Computed values

Formula & Space group & Method & Remark & ΔH$_{mix}$ relative to Nb$_{3}$Mo$_{2}$CrN$_{6}$ (C2/m) and Nb$_{3}$Mo$_{2}$CrC$_{6}$ (C2/m) [meV/atom] \\
\hline
Nb$_{3}$Mo$_{2}$CrC$_{2}$N$_{4}$ & #8 & HSE06 & doubtful & -8.599 \\